Simulation summary

Compound; Symmetry; System; Theory; Remark; Result
low-density a-InGaZnO4 (ρ = 5.53 g/cm³); -; "Ga atom (neighbours O at 1.83, 1.83, 1.85 and 1.88 Å; nearest metal Zn at 3.06 Å; 3.59 Å from the defect) at interstitial H (charge 0; as H on metal; nearest metals Zn at 1.7 Å, Zn at 1.8 Å, Ga at 3.1 Å, Zn at 3.4 Å and Ga at 3.6 Å)"; HSE06 on r2SCAN geometries; "a learned potential made the glass; the structure isn't a minimum in HSE06; this form is never the stable one in HSE06"; "s-orbital spin population in the atom's PAW sphere -0.003 electrons; spin-up minus spin-down p occupancy of the atom's PAW sphere -0.003 electrons; atomic d spin population ρd within the PAW radius 0.002 electrons"
copper interstitial in amorphous TiO2; -; charge q = +2, average of all cells; DFT-r2SCAN; a learned potential made the glass; "Bader charge on the copper (Cu) atom before migration 1.24 e; net spin moment at the initial site of the migration path 1 Bohr magnetons; NN distance of Cu (initial state, IS, of the migration path) 1.89 Å; deformation energy of the glass, initial site of the hop 1.63 eV"
interstitial C near the interface of SiO2 on 4H-SiC(1-100); -; 5.7 Å into the amorphous SiO2 from interface 1, bonded to 1 O + 1 Si at charge +2, bonded to 1 O + 2 Si at charge -2; DFT-HSE06; "one site in one model; includes a wider rearrangement of the stack; this method missed its lab check"; "(+2/0) charge transition level above the VBM of 4H-SiC 0.42 eV; EC − ε(+2/0) of 4H-SiC 2.72 eV; Fermi level above the amorphous SiO2 VBM at which charge states +2 and 0 have equal formation energy 2.72 eV; depth of the (+2/0) defect level below the conduction band edge of amorphous SiO2 4.75 eV"
bare Ru(0001) surface; -; full inhibitor layer of acetylacetone (enol) (bound by Hacac → C5H7O2* + ½ H2), 1.57 nm² surface unit cell, packing density 2.5 molecules/nm²; r2SCAN+rVV10; -; "mean surface-adsorbate C-Ru bond length 2.25 Å; mean surface-adsorbate O-Ru bond length 2.17 Å; average total Bader charge of the largest chemisorbed fragment of a molecule -0.73 e; change in cell dipole moment relative to the uninhibited surface, positive with the positive end outward 1.48 e Å"
Ba3Rh4Ge16; I4/mmm; r2SCAN structure; LAK + Boltzmann transport with a constant relaxation time; the same calculation in r2SCAN missed its lab check on Hall coefficients for a constant mean free path; "ordinary low-field Hall coefficient RH for B ∥ a at 295 K (negative for electrons) 2.37 ×10⁻¹⁰ m³/C; low-field ordinary RH (295 K, H ∥ c) 2.35 ×10⁻¹⁰ m³/C; ordinary RH at 295 K (low-field limit, directional average, negative if electron-like) 2.36 ×10⁻¹⁰ m³/C"
an isolated pair of neutral Ni and I atoms; -; lowest electronic state found, the interaction energy over the bare nuclei's repulsion; scalar-relativistic r2SCAN; not checked against measurements; interatomic screening function at 2.2 Å separation -0.000303
a-HfO2 (6.7 OH/nm²); -; "reaction HfCl4 → HfCl3* + Cl* at a full inhibitor layer of ethanol (bound by EtOH + OH* → C2H5O* + H2O; 5.9 per nm²), less one molecule per cell,, cell footprint 1.19 nm²"; ωB97M-V//r2SCAN+rVV10; "not checked against measurements; one patch of a glass that a learned potential made; the top may be a constrained point on the way into the layer"; "transition-state level, with the zero of energy at the separated reactants -1.40 eV; inhibitor-induced shift in transition-state energy (inhibited minus uninhibited surface, each at its best site) 1.15 eV"
asymmetric tilt grain boundary in fcc Rh with tilt axis [111], θ = 38.2° and GB planes (0 1 -1)/(-5 8 -3); -; -; RPBE; not checked against measurements; grain boundary energy (γgb) 1.42 J/m2
Ru single atom + V_Se(top) in free-standing 1T-PtSe2 monolayer; -; -; HSE06+rVV10 on r2SCAN+rVV10 geometries; the same calculation in r2SCAN+rVV10 missed its lab check; "binding energy at the most stable site, relative to the free atom (positive = bound) 4.91 eV; energy relative to an adatom on the pristine sheet at its deepest site -2.37 eV"
oxygen interstitial defect in amorphous In-Ga-Zn oxide of metal composition In:Ga:Zn = 3:2:1; -; at a site where it rests at charge 0 as a peroxide ion, with O bonded to Ga at 1.91 Å, In at 2.16 Å, and O bonded to Zn at 1.98 Å, Ga at 2.01 Å; DFT-r2SCAN; "a learned potential made the glass; not checked against measurements, and a related check on crystals missed; a single hole may be bound too weakly; one site in one model"; correlation energy U -0.47 eV
NbSi2; P6222; Cu on Si's site; DFT-PBEsol; not checked against measurements; "formation energy relative to the most stable Cu site in the extreme Nb-rich limit, where a native defect has zero formation energy 0.00 eV; formation energy relative to the most stable Cu site in the extreme Si-rich limit, where a native defect has zero formation energy 2.32 eV; ΔEf relative to the most stable Cu site (midpoint chemical potentials) 0.00 eV"
amorphous In-Zn mixed oxide with a molar In-to-Zn ratio of 1:3; -; "O atom (neighbours Zn at 2.02 Å (which has 4 O), Zn at 2.04 Å (4 O), Zn at 2.05 Å (4 O), In at 2.20 Å (5 O); 2.07 Å from the defect) at an O vacancy (charge +2; the missing O was bonded to 1 In and 3 Zn; nearest metals Zn at 1.9 Å, In at 2.6 Å, Zn at 2.7 Å, Zn at 2.7 Å and Zn at 3.1 Å), 1 eV smearing, energy calibration from the experimental ZnO peak position"; r2SCAN with a full core hole; "such values missed their lab check; a learned potential made the glass"; "O K-edge absorption onset at a cross section of 0.25 Mb 531.51 eV; centroid energy of the O K-edge absorption spectrum between 528 and 548 eV 538.30 eV; O K-edge NEXAFS peak position (1st of 3) 533.6 eV; position of the 2nd of 3 oxygen K-edge absorption peaks 540.7 eV; position of the 3rd of 3 oxygen K-edge X-ray absorption peaks 542.9 eV"